r2SCAN run on Sr2Pd (I4/mmm) finished: r2SCAN square-wire resistivity ρ (w = 8 nm, T = 300 K) = 28.8 μΩ cm
r2SCAN run on Sc2NS (P63/mmc) finished: r2SCAN square-wire resistivity ρ (w = 8 nm, T = 300 K) = 27.9 μΩ cm, electron–phonon resistivity ρ_e-ph at 300 K times mass density = 107.2 μΩ cm g/cm³
r2SCAN run on Li3IrPd2 (P-6m2) finished: r2SCAN square-wire resistivity ρ (w = 8 nm, T = 300 K) = 8.9 μΩ cm
r2SCAN run on SrCaRhH6 (F-43m) finished: r2SCAN square-wire resistivity ρ (w = 8 nm, T = 300 K) = 47.1 μΩ cm
r2SCAN run on ordered Hf0.5Ti0.5Ru (Fm-3m) finished: r2SCAN square-wire resistivity ρ (w = 8 nm, T = 300 K) = 45.0 μΩ cm
r2SCAN run on BaPdAs (P63/mmc) finished: r2SCAN square-wire resistivity ρ (w = 8 nm, T = 300 K) = 34.2 μΩ cm
r2SCAN run on LaNi2Al4Si (Immm) finished: r2SCAN square-wire resistivity ρ (w = 8 nm, T = 300 K) = 34.0 μΩ cm
r2SCAN run on Zr2InN MAX phase finished: r2SCAN square-wire resistivity ρ (w = 8 nm, T = 300 K) = 48.5 μΩ cm
r2SCAN run on CrB-type ZrAl (Cmcm) finished: r2SCAN square-wire resistivity ρ (w = 8 nm, T = 300 K) = 23.7 μΩ cm
r2SCAN run on PdPt4InSi (P4/mmm) finished: r2SCAN square-wire resistivity ρ (w = 8 nm, T = 300 K) = 23.2 μΩ cm
r2SCAN run on perovskite LiNiH3 finished: r2SCAN square-wire resistivity ρ (w = 8 nm, T = 300 K) = 8.2 μΩ cm
r2SCAN run on LaReSi (P4/nmm) finished: r2SCAN square-wire resistivity ρ (w = 8 nm, T = 300 K) = 71.0 μΩ cm
r2SCAN run on hafnium monohydride (HfH) (P42/mmc) finished: r2SCAN square-wire resistivity ρ (w = 8 nm, T = 300 K) = 19.1 μΩ cm
r2SCAN run on B2 IrAl finished: r2SCAN square-wire resistivity ρ (w = 8 nm, T = 300 K) = 40.0 μΩ cm, electronic contribution to the thermal conductivity at 300 K = 223 W/m·K
r2SCAN run on Zr3In (I4/mmm) finished: r2SCAN square-wire resistivity ρ (w = 8 nm, T = 300 K) = 44.8 μΩ cm
r2SCAN run on Ni2Ga3 (P-3m1) finished: r2SCAN square-wire resistivity ρ (w = 8 nm, T = 300 K) = 18.9 μΩ cm
r2SCAN run on TiTaB4 (P6/mmm) finished: r2SCAN square-wire resistivity ρ (w = 8 nm, T = 300 K) = 15.9 μΩ cm
r2SCAN run on rock-salt yttrium monobismuthide finished: r2SCAN square-wire resistivity ρ (w = 8 nm, T = 300 K) = 98.9 μΩ cm
r2SCAN run on K3Ca2Cu2 (P-6m2) finished: r2SCAN square-wire resistivity ρ (w = 8 nm, T = 300 K) = 23.4 μΩ cm
r2SCAN run on LuPd2Pt (P4/mmm) finished: r2SCAN square-wire resistivity ρ (w = 8 nm, T = 300 K) = 15.3 μΩ cm
r2SCAN run on Ca2Pd2Cu (Immm) finished: r2SCAN square-wire resistivity ρ (w = 8 nm, T = 300 K) = 20.0 μΩ cm
r2SCAN run on NaYTl2 (Fm-3m) finished: r2SCAN square-wire resistivity ρ (w = 8 nm, T = 300 K) = 29.0 μΩ cm
r2SCAN run on NbV2 (Fd-3m) finished: r2SCAN square-wire resistivity ρ (w = 8 nm, T = 300 K) = 114.3 μΩ cm
r2SCAN run on LuScS2 (R-3m) finished: r2SCAN square-wire resistivity ρ (w = 8 nm, T = 300 K) = 46.7 μΩ cm
r2SCAN run on CaIrAs (P213) finished: r2SCAN square-wire resistivity ρ (w = 8 nm, T = 300 K) = 71.7 μΩ cm
r2SCAN run on MgIr2Al (P4/mmm) finished: r2SCAN square-wire resistivity ρ (w = 8 nm, T = 300 K) = 9.1 μΩ cm
r2SCAN run on Zr2Sn (P63/mmc) finished: r2SCAN square-wire resistivity ρ (w = 8 nm, T = 300 K) = 53.2 μΩ cm
r2SCAN run on Ti2CSb (P63/mmc) finished: r2SCAN square-wire resistivity ρ (w = 8 nm, T = 300 K) = 31.0 μΩ cm
r2SCAN run on BaIrSn3 (I4mm) finished: r2SCAN square-wire resistivity ρ (w = 8 nm, T = 300 K) = 38.4 μΩ cm
r2SCAN run on BaCo2In6Ga3 (P6/mmm) finished: r2SCAN square-wire resistivity ρ (w = 8 nm, T = 300 K) = 41.2 μΩ cm
r2SCAN run on LiPdCuBe (P4/nmm) finished: r2SCAN square-wire resistivity ρ (w = 8 nm, T = 300 K) = 15.8 μΩ cm
r2SCAN run on LiLu2Al (Fm-3m) finished: r2SCAN square-wire resistivity ρ (w = 8 nm, T = 300 K) = 82.4 μΩ cm